## MgAuAs (P6<sub>3</sub>/mmc, hexagonal)
DFT-PBEsol results
cell volume per atom: 19.4 A^3/atom

## CaCoIn (Pnma, orthorhombic), at 1 GPa
DFT-HSE06 results
N(E) within ~0.4 eV of E<sub>F</sub>: 0.594 states/eV per atom

## ScSb<sub>3</sub>Se<sub>6</sub> (R-3m, rhombohedral), (0001) biaxial strain, ε = -1%
r2SCAN+rVV10 results
lattice constant a: 3.948 Å
c-axis length: 116.9 Å
crystal density: 5.583 g/cm^3
mean nearest-neighbour (NN) spacing: 2.769 Å
shortest Sc–neighbor distance in the first coordination shell: 2.622 Å
longest Sc–X distance (X = first-shell neighbor): 2.859 Å

## MgMnO<sub>2</sub> (P2<sub>1</sub>/m, monoclinic), shear strain of +0.75% between the [100] and [010] directions
HSEsol results
net spin moment: 0.00 μ_B/atom

## Li<sub>2</sub>GeI<sub>4</sub> (I4/mmm, tetragonal)
BEEF-vdW results
lowest zone-centre optic mode frequency (negative when imaginary): -183.8 cm-1

## Ta3W3Ti2 (Immm)
DFT-HSE06 results
cell volume per atom: 16.8 A^3/atom

## MnPt<sub>2</sub>Ni<sub>4</sub> (C2/m, monoclinic)
PET-OMat-S (machine-learned potential) results
shear modulus (VRH average): 87.01 GPa
Young's modulus (Voigt–Reuss–Hill average): 228.2 GPa
VRH Poisson's ratio: 0.311
polycrystalline longitudinal elastic wave velocity v<sub>l</sub>: 4.916 km/s
transverse sound velocity v<sub>t</sub> of the polycrystalline aggregate: 2.574 km/s
Θ<sub>D</sub> (elastic): 371.5 K

## Fe<sub>7</sub>Pd (Pmmm, orthorhombic)
MACE-MPA-0 (machine-learned potential) results
lowest zone-centre optic mode frequency (negative when imaginary): 85.80 cm-1

## Cs<sub>2</sub>InF<sub>5</sub> (P4/mmm, tetragonal)
DFT-PBEsol results
remark: without LO-TO splitting
highest Γ-point phonon frequency: 477 cm-1

## Sc<sub>4</sub>ZnCuGa<sub>2</sub> (P4/mmm, tetragonal)
DFT-PBEsol results
N(E) within ~0.2 eV of E<sub>F</sub>: 0.783 states/eV per atom

## CaLaCo<sub>4</sub>Ge<sub>4</sub> (P4/mmm, tetragonal)
DFT-PBEsol results
remark: without LO-TO splitting
highest Γ-point phonon frequency: 299 cm-1

## Pd2AsTe (P-6m2)
DFT-PBEsol results
E<sub>f</sub>: -0.32 eV atom⁻¹